DFT results

## Y6AlGaN2 (Fm-3m, #225)
DFT-HSE06 results
energy of formation: -1.07 eV per atom

## LaCo2Ga2B (P4/mmm, #123)
DFT-PBEsol results
energy of formation: -0.48 eV per atom

## Rb2InScS4 (P-3m1, #164)
SCAN+rVV10 results
energy of formation: -1.60 eV per atom

## CdMg2Se3 (Immm, #71)
DFT-r2SCAN results
energy of formation: -1.18 eV per atom

## HgSn2Se2Te (P3m1, #156)
DFT-r2SCAN results
energy of formation: -0.27 eV per atom

## Heusler HfPd2Sn (Fm-3m, #225)
PBEsol+D3(BJ)-ATM results
energy of formation: -0.79 eV per atom

## Sr2LaTaO6 (C2/m, #12)
optB88-vdW results
energy of formation: -3.51 eV per atom

## CsKPdGe2 (P-6m2)
rev-vdW-DF2 results
energy of formation: -0.04 eV per atom